DFT results

When the gas-phase dissociative electron attachment e⁻ + Mo(NtBu)Br → Mo(NtBu)⁻ + Br is calculated with B2GP-PLYP-D3(BJ)//ωB97X-D3(BJ) (remark: not checked against measurements; spin-contaminated), the thermodynamic threshold (T = 0 K) is 3.86 eV.
When the gas-phase dissociative ionization e⁻ + nBuSH → CH3CH2CH2CH2S + H⁺ + 2 e⁻ (parent molecule: 1-butanethiol) is calculated with PBE0-D3(BJ)//ωB97X-D3(BJ) (remark: not checked against measurements), the thermodynamic threshold (T = 0 K) is 17.18 eV.
We ran ωB97M-V//ωB97X-D3(BJ) on the gas-phase dissociative electron attachment e⁻ + RhH(PF3)4 → RhH(PF3)3 + PF3⁻ (remark: not checked against measurements) and found that its thermodynamic threshold (T = 0 K) is 1.66 eV.
We ran B2GP-PLYP-D3(BJ)//ωB97X-D3(BJ) on the gas-phase dissociative electron attachment e⁻ + As(OEt)3 → As(OEt)2 + OEt⁻ (remark: not checked against measurements) and found that its thermodynamic threshold (T = 0 K) is 1.72 eV.
We ran B2GP-PLYP-D3(BJ)//ωB97X-D3(BJ) on the gas-phase electron-impact dissociative ionization e + IrH(CO)4 → IrH(CO)3⁺ + CO + 2e (remark: not checked against measurements) and found that its thermodynamic threshold (T = 0 K) is 10.01 eV.
When the dissociative attachment process e + CF2ICF2I → CF2I + CF2I⁻ in the gas phase (parent molecule: tetrafluoro-1,2-diiodoethane) is calculated with PBE0-D3(BJ)//ωB97X-D3(BJ) (remark: not checked against measurements), the thermodynamic threshold (T = 0 K) is 1.14 eV.
When the EI fragmentation GeCl2(NH2) + e⁻ → [NH2]⁺ + GeCl2 + 2e⁻ (gas phase) is calculated with B2GP-PLYP-D3(BJ)//ωB97X-D3(BJ) (remark: not checked against measurements), the thermodynamic threshold (T = 0 K) is 12.71 eV.
When the gas-phase DEA pathway from MoF4(OH) to the fragment anion OH⁻ and its neutral counterpart MoF4 is calculated with PBE0-D3(BJ)//ωB97X-D3(BJ) (remark: not checked against measurements), the thermodynamic threshold (T = 0 K) is 1.69 eV.
When the gas-phase dissociative electron attachment e⁻ + TaCl4(NEtMe) → TaCl4⁻ + NEtMe is calculated with PBE0-D3(BJ)//ωB97X-D3(BJ) (remark: not checked against measurements; a ground state's spin is unsure), the thermodynamic threshold (T = 0 K) is 1.39 eV.
When the electron-induced loss of a singly charged fluorine cation from gas-phase RuF2(CO)4 leaving neutral RuF(CO)4 and 2 free electrons is calculated with ωB97M-V//ωB97X-D3(BJ) (remark: not checked against measurements), the thermodynamic threshold (T = 0 K) is 21.42 eV.
When cleavage of the BH2–vinyl bond upon electron attachment to the isolated molecule to give the BH2⁻ anion and C2H3 is calculated with CCSD(T)//ωB97X-D3(BJ) (remark: not checked against measurements; a ground state's spin is unsure), the thermodynamic threshold (T = 0 K) is 4.72 eV.
When the gas-phase ion-pair formation e⁻ + Zr(MeCp)Me → ZrMe⁺ + MeCp⁻ + e⁻ is calculated with ωB97M-V//ωB97X-D3(BJ) (remark: not checked against measurements), the thermodynamic threshold (T = 0 K) is 9.03 eV.
We ran B2GP-PLYP-D3(BJ)//ωB97X-D3(BJ) on ion-pair production in the gas phase (e + CFClI2 → CFClI⁺ + I⁻ + e) (remark: not checked against measurements) and found that its thermodynamic threshold (T = 0 K) is 6.76 eV.
We ran PBE0-D3(BJ)//ωB97X-D3(BJ) on the gas-phase dissociative ionization e⁻ + RuCp2 → RuCp⁺ + Cp + 2 e⁻ (remark: not checked against measurements) and found that its thermodynamic threshold (T = 0 K) is 11.59 eV.
When the reaction GeCl(NH2)2(g) + e⁻ → GeCl(NH2)⁻(g) + NH2(g) is calculated with ωB97M-V//ωB97X-D3(BJ) (remark: not checked against measurements), the thermodynamic threshold (T = 0 K) is 0.88 eV.
When the gas-phase dissociative ionization e⁻ + SiH2(NHMe2) → SiH(NHMe2)⁺ + H + 2 e⁻ is calculated with PBE0-D3(BJ)//ωB97X-D3(BJ) (remark: not checked against measurements), the thermodynamic threshold (T = 0 K) is 9.35 eV.
We ran PBE0-D3(BJ)//ωB97X-D3(BJ) on the gas-phase dissociative electron attachment e⁻ + MoCl3(NCMe) → MoCl3⁻ + MeCN (NCMe: acetonitrile) (remark: not checked against measurements) and found that its thermodynamic threshold (T = 0 K) is -1.58 eV.
When the EI fragmentation Mo(OH)2 + e⁻ → [OH]⁺ + Mo(OH) + 2e⁻ (gas phase) is calculated with B2GP-PLYP-D3(BJ)//ωB97X-D3(BJ) (remark: not checked against measurements), the thermodynamic threshold (T = 0 K) is 17.26 eV.
When the gas-phase dissociative ionization e⁻ + Ni(allyl)2 → Ni(allyl) + allyl⁺ + 2 e⁻ is calculated with r2SCAN-D4//ωB97X-D3(BJ) (remark: not checked against measurements), the thermodynamic threshold (T = 0 K) is 11.95 eV.
We ran r2SCAN-D4//ωB97X-D3(BJ) on the gas-phase DEA reaction BaF2 + e⁻ → BaF⁻ + F (remark: not checked against measurements) and found that its thermodynamic threshold (T = 0 K) is 5.43 eV.
We ran B2GP-PLYP-D3(BJ)//ωB97X-D3(BJ) on the gas-phase dissociative ionization e⁻ + Ru(allyl)(CO)3 → Ru(allyl)(CO)2 + CO⁺ + 2 e⁻ (remark: not checked against measurements) and found that its thermodynamic threshold (T = 0 K) is 15.34 eV.
When the gas-phase DEA channel BCl3(OH2) + e⁻ → BCl2(OH2)⁻ (as loosely bound fragments) + Cl is calculated with PBE0-D3(BJ)//ωB97X-D3(BJ) (remark: not checked against measurements), the thermodynamic threshold (T = 0 K) is 3.43 eV.
When the gas-phase ion-pair formation e⁻ + GaMe(OAc) → Ga(OAc)⁺ + CH3⁻ + e⁻ is calculated with B2GP-PLYP-D3(BJ)//ωB97X-D3(BJ) (remark: not checked against measurements), the thermodynamic threshold (T = 0 K) is 9.98 eV.
We ran r2SCAN-D4//ωB97X-D3(BJ) on the gas-phase DEA reaction Al(SiH3)Cl2 + e⁻ → Al(SiH3)Cl⁻ + Cl (remark: not checked against measurements) and found that its thermodynamic threshold (T = 0 K) is 3.23 eV.